phenacite-type lithium tungstate; r2SCAN; rms displacement along one axis at 298 K (Li): 0.124 Å; rms displacement along one axis at 298 K (W): 0.095 Å; rms displacement along one axis at 298 K (O): 0.120 Å
ScMgCu₃Se₄ in P4̄3m, no. 215; r2SCAN; rms displacement along one axis at 298 K (Cu): 0.140 Å; rms displacement along one axis at 298 K (Mg): 0.110 Å; rms displacement along one axis at 298 K (Sc): 0.089 Å; rms displacement along one axis at 298 K (Se): 0.107 Å
BiZnBa₂P in P2₁/m, no. 11; r²SCAN+rVV10; rms displacement along one axis at 298 K (Ba): 0.118 Å; rms displacement along one axis at 298 K (Zn): 0.122 Å; rms displacement along one axis at 298 K (Bi): 0.116 Å; rms displacement along one axis at 298 K (P): 0.113 Å
Bi₂HoO₄Br in P4/mmm, no. 123; r2SCAN; rms displacement along one axis at 298 K (Ho): 0.076 Å; rms displacement along one axis at 298 K (Bi): 0.074 Å; rms displacement along one axis at 298 K (O): 0.084 Å; rms displacement along one axis at 298 K (Br): 0.120 Å
Mg3SbN in Pm-3m; r2SCAN; rms displacement along one axis at 298 K (Mg): 0.092 Å; rms displacement along one axis at 298 K (Sb): 0.074 Å; rms displacement along one axis at 298 K (N): 0.074 Å
VTi₇N₈ in Fm3̄m, no. 225; r2SCAN; rms displacement along one axis at 298 K (Ti): 0.057 Å; rms displacement along one axis at 298 K (V): 0.058 Å; rms displacement along one axis at 298 K (N): 0.057 Å
m-hafnium oxide; r2SCAN; rms displacement along one axis at 298 K (Hf): 0.051 Å; rms displacement along one axis at 298 K (O): 0.070 Å
manganese iron cyclotetraphosphate in C2/c, no. 15; r²SCAN+U; rms displacement along one axis at 298 K (Mn): 0.093 Å; rms displacement along one axis at 298 K (Fe): 0.086 Å; rms displacement along one axis at 298 K (P): 0.084 Å; rms displacement along one axis at 298 K (O): 0.120 Å
NiTe₆O₁₃ in R3̄, no. 148; r²SCAN+U; rms displacement along one axis at 298 K (Ni): 0.083 Å; rms displacement along one axis at 298 K (Te): 0.087 Å; rms displacement along one axis at 298 K (O): 0.104 Å
Ga₂Ca₃P₄ in Pnnm, no. 58; r2SCAN; rms displacement along one axis at 298 K (Ca): 0.102 Å; rms displacement along one axis at 298 K (Ga): 0.088 Å; rms displacement along one axis at 298 K (P): 0.087 Å
Ga₂Mn in P4/mmm, no. 123; r2SCAN; rms displacement along one axis at 298 K (Mn): 0.069 Å; rms displacement along one axis at 298 K (Ga): 0.094 Å
tetragonal Na3PS4 in P-421c; r2SCAN; rms displacement along one axis at 298 K (Na): 0.197 Å; rms displacement along one axis at 298 K (P): 0.115 Å; rms displacement along one axis at 298 K (S): 0.141 Å
GaIn₇O₁₂ in C2/c, no. 15; r2SCAN; rms displacement along one axis at 298 K (In): 0.064 Å; rms displacement along one axis at 298 K (Ga): 0.067 Å; rms displacement along one axis at 298 K (O): 0.073 Å
ZnTb₂BaO₅ in Pnma, no. 62; r2SCAN; rms displacement along one axis at 298 K (Ba): 0.088 Å; rms displacement along one axis at 298 K (Tb): 0.062 Å; rms displacement along one axis at 298 K (Zn): 0.073 Å; rms displacement along one axis at 298 K (O): 0.085 Å
InAsS₄ in I4̄, no. 82; r²SCAN+rVV10; rms displacement along one axis at 298 K (In): 0.123 Å; rms displacement along one axis at 298 K (As): 0.111 Å; rms displacement along one axis at 298 K (S): 0.135 Å
CuMgRhO4 in Imma; r2SCAN; rms displacement along one axis at 298 K (Cu): 0.064 Å; rms displacement along one axis at 298 K (Mg): 0.074 Å; rms displacement along one axis at 298 K (Rh): 0.057 Å; rms displacement along one axis at 298 K (O): 0.075 Å
Sr2CuZn2P3 in P63/mmc; r2SCAN; rms displacement along one axis at 298 K (Sr): 0.086 Å; rms displacement along one axis at 298 K (Cu): 0.089 Å; rms displacement along one axis at 298 K (Zn): 0.097 Å; rms displacement along one axis at 298 K (P): 0.082 Å
ZnMg₂P₂ in P3m1, no. 156; r2SCAN; rms displacement along one axis at 298 K (Mg): 0.109 Å; rms displacement along one axis at 298 K (Zn): 0.107 Å; rms displacement along one axis at 298 K (P): 0.089 Å
ZnMnTi2O6 in R3; r²SCAN+U; rms displacement along one axis at 298 K (Zn): 0.083 Å; rms displacement along one axis at 298 K (Mn): 0.076 Å; rms displacement along one axis at 298 K (Ti): 0.066 Å; rms displacement along one axis at 298 K (O): 0.076 Å
In₃S₄ in Fd3̄m, no. 227; r2SCAN; rms displacement along one axis at 298 K (In): 0.131 Å; rms displacement along one axis at 298 K (S): 0.127 Å
PrSF in P4/nmm; r2SCAN; rms displacement along one axis at 298 K (Pr): 0.071 Å; rms displacement along one axis at 298 K (S): 0.079 Å; rms displacement along one axis at 298 K (F): 0.091 Å
shandite-type Ni3Sn2S2 in R-3m; r2SCAN; rms displacement along one axis at 298 K (Ni): 0.100 Å; rms displacement along one axis at 298 K (Sn): 0.099 Å; rms displacement along one axis at 298 K (S): 0.084 Å
zinc aluminum selenide in Fd3̄m, no. 227; r2SCAN; rms displacement along one axis at 298 K (Zn): 0.099 Å; rms displacement along one axis at 298 K (Al): 0.095 Å; rms displacement along one axis at 298 K (Se): 0.083 Å
Ni₅Fe in Cmmm, no. 65; r2SCAN; rms displacement along one axis at 298 K (Fe): 0.064 Å; rms displacement along one axis at 298 K (Ni): 0.064 Å